DFT results

ordered HgS₀.₇₅Se₀.₂₅ (P3m1) / Stillinger-Weber (force field) / stiffness matrix element C44: 20.44 GPa / νH: 0.341 / aggregate compressional wave velocity VP: 3.462 km s⁻¹ / transverse elastic wave velocity in the polycrystal: 1.699 km s⁻¹ / Debye temperature from elastic constants: 192.2 K
In₃GaSe₂S₂ (R3m) / MACE-MPA-0+D3(BJ) (machine-learned potential) / stiffness matrix element C44: 13.16 GPa / νH: 0.254
GeSi₂C₂Sn (P3m1) / PET-OMAD-S (machine-learned potential) / stiffness matrix element C44: 59.09 GPa
CaTiGa₄ intermetallic (P6/mmm) / PET-OMat-S (machine-learned potential) / stiffness matrix element C44: 50.16 GPa / νH: 0.280 / aggregate compressional wave velocity VP: 4.350 km s⁻¹ / transverse elastic wave velocity in the polycrystal: 2.405 km s⁻¹ / Debye temperature from elastic constants: 299.6 K